Calculated properties

[r²SCAN] Sn4SO7 in R3, no. 146, sheared by +1.5% between the [0001] and [1-100] axes: E_strain = 0.737 meV/atom, τ_shear = 1.290 GPa
[vdW-DF-C09] FeNiMn2O6 in R3, no. 146 (remark: not the ground state): magnetic moment = 1.20 Bohr magnetons per atom